## CuSe (Cmcm, orthorhombic)
r²SCAN results
unit cell dimension a: 3.922 Å
lattice parameter b: 7.018 Å
c lattice constant: 17.14 Å
mass density: 6.020 g/cm³
⟨d_NN⟩: 2.357 Å
minimum first-shell distance around Cu: 2.286 Å
lab value: CuSe (P63/mmc): density 5.99 g/cm³ (298 K)

## CdIn₂SiO₄ (P3̄m1, trigonal)
PBE+D3(BJ) results
formation enthalpy: -1.11 eV/atom

## Fe₂CoPtB₄ (Pm, monoclinic)
PBEsol results
mass density: 10.15 g/cm³
⟨d_NN⟩: 1.967 Å
unit cell dimension a: 3.994 Å
lattice parameter b: 3.103 Å
c lattice constant: 5.400 Å
lattice angle β of the conventional cell: 92.24 degrees

## ordered Si₀.₅Ge₂.₅C (P3m1, trigonal)
r²SCAN+rVV10 results
formation enthalpy: 1.01 eV/atom

## ordered Si₀.₅Sn₀.₅ (P6̄m2, hexagonal)
PBEsol results
elastic stiffness coefficient c44: 27.97 GPa

## Y3Sc2InN6 (P2/m), -1.5% uniaxial strain along [100]
PET-OMat-S+D3(BJ) (machine-learned potential) results
volume: 13.0 A^3/atom

## ordered ZnSe₀.₅Te₀.₂₅S₀.₂₅ (Pmm2, orthorhombic)
SevenNet-0 (machine-learned potential) results
energy relative to the ordered I4̄2m structure: 0.641 meV per atom

## wurtzite AlN (P6₃mc, hexagonal), +3.38% shear deformation between [11̄00] and [0001]
MEAM (force field) results
energy difference ΔE with respect to the unstrained lattice: 2.544 meV per atom
shear stress: 2.291 GPa

## ordered Ba₀.₅Sr₀.₅HfO₃ (P4/mmm, tetragonal), under biaxial strain of -1% in the (001) plane
PBEsol results
calculated E_gap: 3.69 eV

## CrFeBr₄, 2D form
PBEsol results
remark: not the ground state
⟨d_NN⟩: 2.560 Å
thickness between the outermost atoms: 2.967 Å
unit cell dimension a: 3.670 Å
lattice parameter b: 6.335 Å
average of the 6 shortest interatomic distances from the Cr site: 2.566 Å

## MgTiO₃ (C2/m, monoclinic)
PBE results
harmonic mean of the directional hole effective masses: 2.209 m0

## Na₄H₃F (Pm3̄m, cubic), +0.5% strain applied along the [110] axis
rev-vdW-DF2 results
energy difference ΔE with respect to the unstrained lattice: 0.060 meV per atom
uniaxial stress (+ tensile, − compressive): 0.272 GPa

## AgInTe₂ (R3m, rhombohedral)
rev-vdW-DF2 results
mean density of states in a window of roughly ±0.2 eV centred on E_F: 0.507 states/eV per atom
avg. Fermi velocity v_F: 5.893 10⁵ m/s

## ordered PbSe₀.₅Te₀.₅ (R3̄m, rhombohedral)
PBEsol results
unit cell dimension a: 4.436 Å
c lattice constant: 21.71 Å
mass density: 8.362 g/cm³
⟨d_NN⟩: 3.102 Å

## Ba₂TiSnO₆ (P4/mmm, tetragonal)
SevenNet-l3i5 (machine-learned potential) results
formation enthalpy: -2.63 eV/atom

## ordered Ge₀.₂₅Si₀.₇₅C (P3m1, trigonal)
HSE06 results
calculated E_g (direct): 4.334 eV

## fcc Ta
RPBE results
remark: doubtful: it includes the strain energy of another functional's geometry
energy relative to bcc: 232.3 meV per atom

## ordered Ga₀.₅In₀.₅As₀.₅Sb₀.₅ (P3m1, trigonal)
r²SCAN results
remark: doubtful: it includes the strain energy of another functional's geometry
formation enthalpy: -0.31 eV/atom

## Ga₃P₂As (P3m1, trigonal)
r²SCAN0 results
calculated E_gap: 2.97 eV

## La₃Mn₄Pb₄ (I4̄2m, tetragonal)
PBE results
unit cell dimension a: 8.217 Å
c lattice constant: 8.187 Å

## SnGe2Si2 (R3m)
PBE results
bulk modulus: 61 GPa

## LaYO₃ (P3m1, trigonal)
SevenNet-l3i5+D3(BJ) (machine-learned potential) results
lowest optical-branch frequency at the BZ center (negative for an imaginary mode): 113.1 cm⁻¹

## CdZnGa4O8 (F-43m), on the lattice of CdZnIn4O8
PBEsol results
calculated E_gap: 0.90 eV

## ordered Ga₀.₂₅Sc₀.₇₅N (Pmm2, orthorhombic)
PBE results
lowest optical-branch frequency at the BZ center (negative for an imaginary mode): -78.43 cm⁻¹

## HfTiMoS₆, 2D form
PBEsol results
⟨d_NN⟩: 2.430 Å
thickness between the outermost atoms: 2.982 Å
unit cell dimension a: 5.827 Å
average of the 6 shortest interatomic distances from the Ti site: 2.420 Å

## ordered PbZr₀.₅Hf₀.₅O₃ (Pmm2, orthorhombic), under biaxial strain of +2% in the (001) plane
MACE-MPA-0 (machine-learned potential) results
volume: 15.2 A^3/atom

## ordered Ge₀.₇₅Si₀.₂₅ (C2/m, monoclinic), under biaxial strain of +1.6% in the (100) plane
Tersoff (force field) results
volume: 22.5 A^3/atom

## BaZrTe₆ (Amm2, orthorhombic), under biaxial strain of +3% in the (001) plane
r²SCAN results
mean density of states in a window of roughly ±0.2 eV centred on E_F: 0.456 states/eV per atom

## ordered Hf₀.₅Zr₀.₅O₂ (R3̄m, rhombohedral), under 1.5 GPa
AM05 results
electron effective mass m*: 0.82 m0

## Si₄GeC₃ (P4̄3m, cubic), under biaxial strain of -3% in the (110) plane
PBE results
calculated E_gap: 0.00 eV

## SnSi₂ (I4̄m2, tetragonal), under biaxial strain of -0.75% in the (001) plane
HSE06@PBE results
calculated E_gap: 0.79 eV

## LaScSi₂O₇ (C2, monoclinic), keeping the LaLuSi₂O₇ lattice
vdW-DF-cx results
electron effective mass m*: 2.34 m0